Computed values

DD-PBE0 on HSE06 geometries gives a complex of a vacant silicon site and a fluorine substitutional on oxygen in quartz (silicon(IV) oxide) in P3221, #154 (charge -2, spin 1/2, about C1 symmetry, nucleus: O with 2 Si at 1.61 to 1.65 Å, 2.64 Å from the atom with the most spin) (remark: HSE06, which gave the structure, may spread the hole too far) a Fermi contact hyperfine coupling a_iso of ¹⁷O of -13.9 MHz, an anisotropic part b of the ¹⁷O hyperfine interaction (A∥ = a_iso + 2b) of -2.44 MHz, an electric quadrupole interaction constant eQV_zz/h of O-17 of -5.83 MHz and a N↑ − N↓ in the atom's Voronoi cell of 0.013 electrons.
PBEsol on HSE06 geometries gives an oxygen–hafnium divacancy in hafnium(IV) oxide in Pca21, #29 (charge -1, spin 1/2, on the O site with 3 Hf at a mean 2.10 Å, about C1 symmetry, nucleus: O with 3 Hf at 2.06 to 2.21 Å and 1 O at 2.22 Å, 2.22 Å from the atom with the most spin) (remark: this charge is never the stable one; the electron may be partly the host's own) a Fermi contact hyperfine coupling a_iso of ¹⁷O of -36.9 MHz, an anisotropic part b of the ¹⁷O hyperfine interaction (A∥ = a_iso + 2b) of -48.3 MHz, an electric quadrupole interaction constant eQV_zz/h of O-17 of -4.22 MHz and a N↑ − N↓ in the atom's Voronoi cell of 0.308 electrons.
r2SCAN on HSE06 geometries gives an antimony substitutional on aluminum in α-aluminum(III) oxide (charge -1, spin 1/2, about C3 symmetry, nucleus: O with 3 Al at 1.81 to 1.92 Å and 1 Sb at 2.08 Å, 2.08 Å from the atom with the most spin, mean of 3 alike) (remark: in a test radical the isotropic part was over 25% off the all-electron value) a Fermi contact hyperfine coupling a_iso of ¹⁷O of 4.13 MHz and an anisotropic part b of the ¹⁷O hyperfine interaction (A∥ = a_iso + 2b) of -3.91 MHz.